PdS6F2 [C2/m] / r²SCAN+rVV10 / mean electron mass 0.98 electron masses
B2CO [I-42d], at 5 GPa / DFT-r2SCAN / volume 6.3 Å³ per atom
AlB4N3P2 [Imm2] / AFQMC / cohesive energy 5.293 eV/atom
Al2P [P-3m1] / MS0 / volume 16.7 Å³ per atom
BaLaCu2Sb2 [P-3m1] / vdW-DF3-opt2 / calculated band gap 0.00 eV
Ge2NiCl6 [P-3] / MS1 / mean electron mass 3.33 electron masses
ordered Si0.75Ge0.25O2 [Pmmm] / DSH / calculated band gap 7.95 eV
Y4RuZn3 [P4/mmm], with the lattice vectors of Y4RuCu3 / DFT-HSE06 / calculated band gap 0.00 eV
InSiS3 [C2/m] / HSE06+D3(BJ) / bulk modulus 38 GPa
Mg4GeS2O3 [Cm] / DFT-PBEsol (remark: without LO-TO splitting) / top optical phonon 601 cm⁻¹
ordered Cd0.25Zn0.75O [R-3m] / DFT-PBEsol (remark: without LO-TO splitting) / top optical phonon 503 cm⁻¹
Ti2InN [P63/mmc] / DFT-HSE06 / energy of formation -1.16 eV per atom